Computed values

| Compound | Space group | Case | Functional | Remark | Result |
|---|---|---|---|---|---|
| NiTa7 | P4/mmm | on the lattice of TiTa7 | HISS | - | density of states N(E) averaged over approximately E_F ± 0.2 eV 0.688 states/eV per atom |
| BeZn2SeTe2 | Imm2 | - | GGA-PBEsol | - | ⟨ε_∞⟩ 8.100; directionally averaged long-wavelength refractive index 2.846 |
| Pd5Sn | C2 | - | r²SCAN+SOC | - | density of states N(E) averaged over approximately E_F ± 0.2 eV 0.577 states/eV per atom |
| SrAl2Te4 | P4/nbm | - | GGA-PBEsol | - | unit-cell edge length a 8.188 Å; cell parameter along the c axis 6.661 Å; density ρ 4.849 g/cm³; mean nearest-neighbour (NN) spacing 2.751 Å; average nearest-neighbor distance around Te (CN = 2) 2.637 Å |
| NiAgCu3 | Imm2 | ε_biax = -3% in the (001) plane | GGA-PBEsol | - | density of states N(E) averaged over approximately E_F ± 0.2 eV 0.478 states/eV per atom; energy difference ΔE with respect to the unstrained lattice 11.83 meV atom⁻¹; average in-plane normal stress (+ tensile, − compressive) -4.851 GPa |
| thallium hexafluoroarsenate | R-3m | same cell size and shape as TlSbF6 | G0W0+BSE | - | binding energy E_bind of the lowest momentum-direct exciton 2.906 eV; spectral position of the lowest-energy bright exciton 7.153 eV; index of refraction at 589 nm (excitons included) 1.513 |
| In2Te | Cmcm | ε_biax = +2% in the (100) plane | HISS+SOC | - | calculated energy band gap 0.00 eV |
| Zr2AgAl | P4/mmm | +1.5% strain along the [110] axis, no transverse cell relaxation | DFT-LDA | - | average v_F 3.435 10⁵ m/s |
| Ge5Si3 | Cm | +2% biaxial strain in the (010) plane, other dimensions held | DFT-LDA | - | energy difference ΔE with respect to the unstrained lattice 10.29 meV atom⁻¹; average in-plane normal stress (+ tensile, − compressive) 3.727 GPa |
| AuCd2AlSe4 | I-42m | - | PET-MAD-S 1.6 (machine-learned potential) | - | lowest Γ-point phonon frequency excluding acoustic modes (imaginary reported as negative) -36.75 cm⁻¹ |
| Mg2CdHgSe4 | I-42m | - | LAK | - | conduction-band effective mass 0.17 mₑ |
| ordered Mo0.5W1.5Ta | P4/mmm | - | HSE | - | calculated energy band gap 0.00 eV |
| Mg3Sb2 | P-3m1 | +1% uniaxial strain along [0001] | DFT-LDA | - | energy difference ΔE with respect to the unstrained lattice 0.565 meV atom⁻¹; uniaxial stress σ (positive in tension) 0.710 GPa |
| NbTa5C6 | P-3m1 | - | GGA-PBEsol | without LO-TO splitting | maximum zone-center phonon frequency (no LO-TO splitting) 685 cm⁻¹ |
| ZrZn | P4/mmm | - | r²SCAN | - | density of states N(E) averaged over approximately E_F ± 0.2 eV 0.245 states/eV per atom; bulk resistivity × MFP, c direction 60.46 10⁻¹⁶ Ω m² |
| Li2Be2PAs | P-6m2 | - | N12 | without LO-TO splitting | maximum zone-center phonon frequency (no LO-TO splitting) 675 cm⁻¹ |